Q: What does r2SCAN+rVV10 give for α-quartz SiO2(0001) with 9.7 F per nm² (1.44 nm² cell)?
A: The highest occupied energy level in the top half of the slab with respect to vacuum is -9.57 eV and the lowest unoccupied state in the upper half of the slab, referenced to the vacuum level is -2.05 eV.

Q: What does DD-PBE0 on HSE06 geometries give for the W_Hf-Y_Hf associate in monoclinic HfO2 (P2_1/c) (charge -1, spin 1, about C1 symmetry, nucleus: Hf with 7 O at 2.05 to 2.25 Å, 3.41 Å from the atom with the most spin)?
A: The net unpaired spin inside the atomic Voronoi polyhedron is 0.004 electrons.